## Al2CuPd (P4/mmm, tetragonal), in the PdCuZn2 lattice
r2SCAN meta-GGA results
mean density of states in a window of roughly ±0.2 eV centred on EF: 0.214 states/eV per atom
Fermi-surface average of vF: 11.49 10⁵ m/s

## ZnPbSSe (P6_3mc, hexagonal), at 3 gigapascals
TPSSh results
calculated VBM–CBM gap: 0.9 eV